* orthorhombic Cs2MnSnTe4 (space group Fddd), +3.6% uniaxial deformation along [010]: MACE-MPA-0 (machine-learned potential) E_strained − E_unstrained 1.512 meV per atom, uniaxial normal stress (compression negative) 0.324 GPa
* NaNbS3 (space group R3c): PBE (remark: doubtful) electron effective mass m* 0.53 m_e
* orthorhombic WMo2Si6 (space group C222), (010) in-plane biaxial strain of -1.5%: PBE cell volume per atom 13 Å³ per atom
* rhombohedral TiSn3S7Te (space group R3m): PBE heat of formation -0.5 eV atom⁻¹
* monoclinic LiNbO3 (space group C2/m): HSE06@PBE calculated electronic band gap 5.6 eV; vs experiment: LiNbO3 (R3c): band gap 4.0 eV (approximate)
* monoclinic Te (space group C2/m): PBEsol minimum nearest-neighbour distance for Te 3.099 Å
* rhombohedral Co3Cu4 (space group R-3m), (0001) in-plane biaxial strain of +3%: MEAM (force field) E_strained − E_unstrained 16.64 meV per atom, average in-plane normal stress (+ tensile, − compressive) 7.113 GPa
* alpha-Ga2O3 (space group R-3c), -1% uniaxial strain along [0001]: HSE06@PBE calculated smallest direct gap 4.653 eV; vs experiment: unstrained Ga2O3 (corundum, R-3c): smallest direct gap 5.32 eV
* AgCuCl2 (space group P3m1), on the lattice of AgCuBr2: GFN1-xTB (tight binding) G_VRH 12.39 GPa, E_VRH 31.34 GPa, elastic tensor component C11 37.67 GPa, elastic tensor component C12 13.96 GPa, elastic tensor component C13 12.24 GPa
* L10 PdPt (space group P4/mmm): PBEsol cell volume per atom 15 Å³ per atom
* orthorhombic SnSi2Ge3 (space group Imm2): SevenNet-0 (machine-learned potential) minimum optical phonon frequency ω_min at the Γ point (imaginary modes negative) 66.66 1/cm
* rhombohedral ordered Sn0.3Si0.2Ge0.5 (space group R3m), +0.8% uniaxial deformation along [0001]: MACE-MPA-0 (machine-learned potential) cell volume per atom 26 Å³ per atom